Computed values

* tetragonal LaY5Mg4 (P4/mmm, tetragonal): r²SCAN formation energy -0.07 eV/atom